{"formula": "HfS4V", "sg": "P-4m2", "xc": "GGA-PBEsol", "density of states within about 0.2 eV of the Fermi energy [states/eV per atom]": 0.524, "near-E_F spin polarization [%]": 88.88, "max. atomic spin moment m_s [μ_B]": 1.266}